Relaxed structures from a DFT study of interstitial Ga near the interface of amorphous HfO2 on amorphous InGaZn4O7

They can include metastable forms and reference structures, such as a clean host or a free molecule. Learned potentials proposed many of the starting structures, and made any amorphous part.

A periodic cell (Ga23Hf80In22O314Zn88, charge +1), relaxed in HSE06:
527
Lattice="11 11 0 -11 11 0 0 0 26.5684" pbc="T T T"
O -6.565 8.623 0.031
O 4.518 8.669 0.124
O -1.118 20.85 0.424
O 2.96 6.534 0.625
O -0.007 7.127 0.557
O 2.987 17.44 0.631
O -0.107 18.188 0.578
In 1.26 2.497 0.841
O -4.216 9.01 0.881
O -1.286 9.509 0.895
In 1.356 13.627 0.855
O 6.887 9.129 0.997
Zn 0.088 10.861 0.988
Zn -3.669 7.142 1.093
O 1.888 10.056 1.128
Zn -3.724 18.186 1.086
O -4.791 5.573 1.245
Zn 2.826 8.422 1.326
O -4.866 16.598 1.319
O -0.67 1.704 1.44
O 1.306 4.485 1.447
Zn -7.99 8.325 1.397
O -9.018 9.907 1.42
Zn -5.121 12.822 1.412
O -5.861 11.01 1.469
O 5.14 11.089 1.461
Zn 5.744 12.972 1.5
O 1.213 15.585 1.483
In -3.014 10.537 1.57
Zn 4.394 16.767 1.95
Zn 0.184 20.952 1.903
Zn 4.359 6.018 1.956
In 8.017 10.584 2.024
Zn 3.252 11.159 2.035
O -0.227 12.62 2.009
Zn -0.839 7.91 2.188
Zn -7.682 11.113 2.157
O -3.266 12.459 2.296
Zn -0.862 18.445 2.312
Zn 5.386 9.23 2.379
Zn -5.441 9.209 2.472
O 7.43 12.661 2.494
O -8.642 12.803 2.5
O 2.515 12.918 2.462
O -5.747 14.261 2.545
O 5.066 14.561 2.461
O -2.195 4.209 2.626
Ga -1.901 2.424 2.672
Zn -4.178 4.392 2.694
O -2.212 15.134 2.726
Zn -4.207 15.392 2.721
O -2.593 7.276 2.78
O -6.621 7.736 2.758
O 4.137 7.858 2.79
Ga -1.784 13.377 2.792
O -2.687 18.177 2.855
Zn 1.426 5.199 3.201
Zn 1.448 16.153 3.267
O 3.408 5.474 3.624
O -3.928 9.986 3.56
O -0.346 20.063 3.577
O 0.069 6.514 3.661
O 6.685 9.832 3.732
Zn 0.898 12.842 3.722
In -7.372 14.206 3.722
O 3.371 16.484 3.695
In 3.609 14.235 3.811
O 0.038 17.369 3.793
Zn 0.91 1.835 3.87
O -0.746 9.176 3.926
O -6.962 10.478 3.942
O 3.801 10.657 3.915
In -2.016 5.705 4.113
Zn 9.537 10.827 4.199
O -1.015 1.916 4.287
In -2.09 16.605 4.255
O 1.681 3.573 4.431
Zn 7.694 8.409 4.399
Zn -2.812 8.647 4.392
Zn -5.22 11.231 4.397
Zn 5.58 11.26 4.427
Ga 3.793 18.155 4.442
Ga 3.633 7.142 4.503
O -1.119 12.879 4.51
O 1.626 14.518 4.489
O -3.985 4.887 4.607
O 2.149 8.35 4.614
O -4.062 15.851 4.649
Zn -0.918 10.936 4.741
O 2.297 19.298 4.653
Ga 0.36 7.936 4.8
Ga 0.503 18.899 4.765
O -6.09 13.053 5.029
O 4.944 13.122 5.017
O -9.58 11.33 5.115
O 1.193 11.323 5.11
Ga -8.207 10.039 5.177
Ga 2.656 10.059 5.157
Zn -4.752 14.334 5.541
Zn 6.339 14.372 5.509
O 5.036 7.442 5.639
O -2.749 7.184 5.661
O -5.926 7.412 5.7
O -2.851 18.135 5.706
O -1.023 4.931 5.839
Zn 0.967 4.662 5.938
Zn -1.453 3.005 5.997
O 8.888 10.515 5.989
Zn 0.901 15.638 5.988
O -1.096 15.912 5.962
Zn -4.499 6.136 6.111
O -2.116 10.443 6.158
Zn -1.513 14.001 6.163
Zn -4.604 17.1 6.178
O 2.242 6.032 6.41
O -4.994 10.867 6.37
O 5.943 10.903 6.4
O -0.027 18.948 6.503
O 0.016 7.92 6.591
O 2.138 16.965 6.553
Ga 1.17 1.282 6.674
Ga 1.138 12.34 6.68
O 7.747 13.426 6.672
Zn -5.643 8.997 6.793
Zn 5.296 9.023 6.766
O 3.295 9.601 6.848
Zn -6.385 12.261 6.787
Zn 4.622 12.361 6.789
O -3.311 13.42 6.765
O 0.394 2.921 6.893
O -7.598 9.645 6.89
Ga 7.649 11.526 6.891
O -5.711 15.508 6.941
O 5.311 15.506 6.91
Ga -3.351 11.513 6.978
O 0.355 13.945 6.985
Zn -0.886 20.604 7.217
In -1.576 6.545 7.317
Zn -0.861 9.554 7.391
O 2.81 12.183 7.424
In -1.603 17.584 7.359
Zn 3.609 5.24 7.534
O -8.18 12.186 7.498
Zn 3.646 16.254 7.525
O 0.143 0.21 7.747
Zn 1.865 7.544 7.65
Zn 1.827 18.479 7.72
O 0.145 11.233 7.762
O -3.411 5.536 7.985
O -3.428 16.525 8.028
O 6.296 8.342 8.35
O -4.665 8.346 8.387
In 6.546 14.679 8.448
Ga -8.336 10.435 8.489
Ga 2.636 10.452 8.461
O -5.766 13.002 8.509
O 5.224 13.04 8.516
In -4.461 14.65 8.463
Zn 0.594 3.849 8.695
O -0.343 5.556 8.719
O 7.696 11.257 8.7
O -1.64 19.424 8.676
O -1.625 8.372 8.776
O -3.31 11.256 8.78
Zn 0.622 14.904 8.76
O -0.34 16.606 8.756
O 1.498 20.014 8.849
O 2.555 4.116 8.947
O 3.471 6.867 8.9
O 1.478 9.043 8.859
O 3.515 17.861 8.915
O 2.58 15.12 8.984
Zn -7.705 13.328 9.226
Zn 3.297 13.337 9.246
Ga 0.246 0.888 9.46
Zn -6.38 8.345 9.499
Zn 4.597 8.347 9.473
Ga 0.243 11.915 9.476
In -4.272 6.467 9.63
O -6.811 10.237 9.632
O 4.179 10.249 9.582
Zn -5.272 11.53 9.645
Zn 5.738 11.523 9.577
In -4.303 17.442 9.66
O -0.333 2.553 9.81
In -3.304 9.34 9.83
In 7.674 9.341 9.762
O -0.323 13.582 9.84
O -8.972 11.713 9.876
O 2.042 11.748 9.851
O -5.676 15.873 10.062
O 5.371 15.884 10.062
In -0.109 19.92 10.219
In -0.068 8.93 10.302
O 10.099 10.845 10.381
O -0.882 10.859 10.41
Zn 8.269 12.342 10.4
O -3.644 14.117 10.427
O 7.371 14.109 10.397
In 3.278 5.487 10.48
Ga -0.731 5.913 10.456
Zn -2.751 12.353 10.455
In 3.328 16.487 10.497
Ga -0.744 16.921 10.497
O -2.576 6.111 10.878
O -4.936 7.989 10.887
O 6.027 7.984 10.863
O -2.593 17.104 10.898
O -6.934 13.074 11.049
O 0.518 7.11 11.066
O -4.095 10.98 11.115
O 6.902 10.978 11.054
O 4.074 13.074 11.064
O 0.483 18.151 11.076
Zn -5.44 14.329 11.386
Zn 5.583 14.318 11.381
O -2.103 19.845 11.447
O -2.066 8.858 11.506
In 3.332 10.973 11.533
Zn -2.58 4.259 11.628
In -7.674 10.97 11.556
O -0.582 4.545 11.702
Zn -2.583 15.256 11.655
O -0.579 15.555 11.733
Zn -0.238 2.616 11.77
Zn -0.238 13.624 11.795
O 1.6 9.797 11.94
O -9.4 9.814 11.969
O 2.285 4.593 12.101
O 3.701 6.888 12.107
O 2.302 15.601 12.115
O 3.702 17.918 12.09
Zn 2.049 7.948 12.175
Zn 9.409 10.587 12.223
Zn 2.034 18.96 12.161
Zn -1.586 10.613 12.255
O -1.92 12.598 12.312
O 9.078 12.58 12.278
Zn -8.248 13.667 12.413
Zn 2.753 13.666 12.419
Zn -2.705 7.375 12.552
Ga 5.151 7.945 12.586
Ga -5.842 7.951 12.595
O -6.284 9.741 12.613
O 4.71 9.735 12.578
Zn -2.709 18.39 12.552
Zn 6.371 10.781 12.911
O 1.022 1.843 12.98
Zn -4.627 10.786 12.962
O 1.025 12.833 12.986
Zn 0.544 5.45 13.071
Zn 0.577 16.439 13.088
O -5.851 15.01 13.181
O 5.148 15.008 13.177
O -4.461 7.028 13.436
O 6.533 7.028 13.43
O 3.724 11.933 13.468
O -7.266 11.951 13.47
O -2.818 4.095 13.556
Zn 3.488 5.127 13.617
O -2.815 15.102 13.581
Zn 3.493 16.107 13.647
Zn -9.961 10.862 13.692
Zn 1.054 10.862 13.695
O 1.382 7.123 13.788
O -4.449 12.621 13.797
O 6.538 12.611 13.763
Ga 8.267 13.264 13.836
O 1.395 18.122 13.783
O -1.446 6.657 13.885
O -0.792 9.979 13.89
Ga -2.723 13.274 13.884
O -1.458 17.668 13.889
O -0.807 20.968 13.866
Zn -4.504 5.081 13.985
Zn -4.51 16.085 13.993
Zn -0.26 8.125 14.34
O -3.821 9.593 14.296
O 7.163 9.599 14.272
Zn -0.25 19.123 14.319
O 2.967 3.21 14.415
O 2.961 14.195 14.422
O -0.067 4.271 14.644
Zn -6.924 10.27 14.62
Zn 4.077 10.266 14.612
O -0.062 15.273 14.647
O -6.482 8.205 14.739
O 4.513 8.215 14.728
Hf -6.184 13.244 14.683
Hf 4.813 13.232 14.68
O -8.811 9.738 14.912
O 2.186 9.729 14.9
Hf 1.145 2.7 14.978
Hf 1.136 13.689 14.993
O -1.676 12.542 15.203
O 9.287 12.527 15.171
Hf -1.714 16.262 15.349
Hf -1.711 5.267 15.358
O 3.119 5.769 15.436
Hf 2.571 7.721 15.425
Hf -2.249 10.336 15.382
Hf 8.734 10.34 15.36
Hf 2.581 18.719 15.428
Hf -4.482 7.849 15.529
Hf 6.503 7.851 15.526
O 3.109 16.762 15.455
O -3.72 5.898 15.617
O -10.038 11.872 15.597
O 0.983 11.859 15.608
O -3.724 16.903 15.622
O -6.224 11.703 16.03
O 4.779 11.699 16.03
O -5.868 14.784 16.042
O 5.118 14.773 16.038
O -2.515 8.352 16.116
O -2.535 19.359 16.104
O -2.792 3.774 16.244
O 0.646 7.96 16.169
O 0.645 18.965 16.153
O -2.789 14.772 16.254
O -3.46 11.484 16.538
O -0.749 10.01 16.634
O 7.541 11.466 16.557
O -0.762 21.015 16.61
O 1.847 3.322 16.807
O 1.831 14.309 16.815
Hf -9.696 10.283 16.854
Hf 1.313 10.284 16.869
O -5.589 6.577 17.026
O 5.396 6.58 17.019
O -5.117 9.115 17.001
O 5.87 9.111 17.006
Hf 3.408 4.632 17.102
O -1.166 6.039 17.141
Hf 3.398 15.613 17.118
O -1.172 17.036 17.135
O -8.097 8.759 17.206
O 2.901 8.777 17.196
Hf -2.259 13.071 17.245
Hf 8.741 13.075 17.212
Hf -4.393 4.717 17.377
Hf -4.388 15.73 17.379
Hf -0.918 19.052 17.433
Hf -0.903 8.053 17.468
Hf -5.136 11.081 17.658
Hf 5.855 11.07 17.668
O -0.731 3.514 18.053
O -9.049 11.7 18.063
O 1.963 11.694 18.088
O -0.733 14.514 18.077
Hf -6.506 7.935 18.185
Hf 4.47 7.936 18.185
O -0.835 1.043 18.288
O 2.983 6.224 18.288
O -0.821 12.042 18.301
O 7.257 13.848 18.33
O 3 17.209 18.31
O -3.731 13.9 18.352
Hf 0.935 2.312 18.494
Hf 0.928 13.296 18.521
O 4.9 15.249 18.497
O -6.099 15.272 18.494
O 0.309 20.402 18.629
O 0.32 9.415 18.66
O -3.302 5.805 18.751
O -3.296 16.845 18.77
O -2.248 8.686 18.919
O -2.242 19.661 18.906
O -6.23 9.885 18.967
O 4.747 9.877 18.98
O -3.463 11.332 18.99
O 7.51 11.275 19.017
O 2.343 3.799 19.217
Hf -1.434 5.094 19.177
O -5.894 12.501 19.203
O 5.112 12.476 19.231
O 2.349 14.784 19.205
Hf -1.416 16.095 19.192
O 0.34 6.884 19.352
O 0.357 17.871 19.352
Hf 9.384 10.604 19.528
Hf -1.611 10.616 19.581
O -5.331 7.443 19.83
O 5.648 7.41 19.814
Hf 1.889 5.694 20.054
Hf -6.792 14.234 20.08
Hf 4.201 14.214 20.087
Hf 1.896 16.672 20.062
Hf -3.325 18.631 20.241
Hf -3.309 7.692 20.294
Hf -3.766 13.004 20.318
Hf 7.227 12.969 20.313
Hf 1.098 19.744 20.326
O -2.328 3.619 20.363
Hf 1.087 8.77 20.364
O -2.327 14.652 20.399
O 0.677 1.995 20.503
O -8.57 10.29 20.52
Hf -6.614 10.979 20.546
O 0.67 12.994 20.534
O 2.804 7.597 20.559
O 2.424 10.303 20.604
Hf 4.379 10.961 20.574
O 2.811 18.569 20.586
O -0.027 4.673 20.724
O -0.017 15.671 20.723
O -1.987 12.141 20.845
O 9.014 12.101 20.841
O -1.964 6.41 20.905
O -1.964 17.405 20.923
O -0.083 21.332 21.026
O 3.63 5.064 21.134
O -0.087 10.35 21.071
O -5.088 14.42 21.113
O 5.924 14.416 21.093
O -7.65 12.656 21.181
O 3.365 12.654 21.217
O 3.585 15.97 21.177
O -2.606 9.536 21.294
O 8.344 9.491 21.261
O -4.808 11.531 21.413
Hf -0.942 2.722 21.527
O 6.182 11.508 21.462
Hf 4.705 7.37 21.633
Hf -0.949 13.74 21.567
Hf -6.285 7.439 21.655
Hf -9.379 11.672 21.811
O 4.754 9.423 21.898
O -6.245 9.469 21.895
Hf 1.612 11.706 21.873
O 6.733 7.921 22.133
O -4.245 8.009 22.148
O -0.019 8.01 22.081
O -0.004 19.015 22.052
O 1.452 5.998 22.29
O 1.43 16.971 22.306
Hf -0.708 5.895 22.412
Hf -0.726 16.897 22.441
O -5.23 5.916 22.581
O 7.856 13.543 22.637
O 5.683 5.861 22.672
Hf 6.653 9.97 22.673
Hf -4.344 10.062 22.696
O -3.126 13.539 22.674
Hf 9.858 9.86 22.753
O -0.103 1.209 22.896
Hf -1.063 9.89 22.875
O -0.136 12.18 22.948
Hf 6.559 15.131 22.913
O 1.885 3.405 23.02
O -9.162 9.737 23.002
O 1.788 14.286 22.997
Hf -4.417 15.075 22.968
Hf 3.128 4.828 23.125
O 1.653 9.764 23.07
Hf 2.994 15.721 23.126
O -0.658 3.914 23.181
O -0.666 14.965 23.191
O 3.575 7.267 23.348
O -2.666 5.53 23.388
O -2.714 16.512 23.422
O 3.584 18.27 23.351
Hf 1.552 7.753 23.479
O 8.302 10.914 23.503
Hf 1.555 18.754 23.459
O -2.675 10.912 23.563
O 4.675 14.514 23.634
O -6.326 14.506 23.654
O -2.114 8.306 23.803
O 2.344 12.028 23.847
O -8.666 12.057 23.778
O -2.174 19.299 23.758
Hf -3.832 7.118 24.081
Hf -3.869 18.083 24.097
O -5.246 11.63 24.236
O 5.833 11.628 24.331
Hf 0.672 2.534 24.383
O 0.01 6.727 24.497
O -4.862 8.932 24.471
O 6.132 8.936 24.503
Hf 7.669 12.563 24.509
Hf 0.581 13.477 24.486
O -0.025 17.744 24.496
O -0.136 20.63 24.532
Hf -3.222 12.53 24.651
O -0.173 9.684 24.786
Zn -1.807 4.222 24.854
O 2.532 5.675 24.887
Hf -6.942 12.923 24.858
Hf 4.05 12.944 24.885
O 7.285 14.628 24.91
Zn -1.822 15.144 24.879
O 2.463 16.679 24.852
Hf -9.13 10.435 24.996
O -3.782 14.61 24.969
O -1.437 1.974 25.119
Hf 1.896 10.461 25.117
O -1.431 13.136 25.098
O -5.363 6.134 25.18
O 5.628 6.156 25.262
O 2.216 8.426 25.29
O 2.138 19.394 25.301
Hf -7.067 7.136 25.442
Hf 3.949 7.212 25.471
Hf -1.138 19.18 25.595
O 2.382 2.841 25.683
O -0.006 4.09 25.71
Hf -1.117 8.11 25.659
O -7.322 11.044 25.716
O 3.772 11.052 25.717
O 2.447 13.927 25.662
O 0.04 15.128 25.75
O 0.701 0.863 25.923
O -2.778 7.009 25.9
O -2.808 18.098 25.925
Hf -5.408 10.214 26.019
Hf 5.719 10.252 26.106
O 0.81 11.961 26.052
Zn 6.012 15.447 26.209
O -3.682 11.408 26.305
O 7.685 11.458 26.334
O 5.221 13.643 26.324
Zn -5.074 15.43 26.252
Hf 1.116 5.645 26.377
Ga 9.813 11.679 26.441
O -5.861 13.635 26.354
Hf 1.088 16.723 26.375
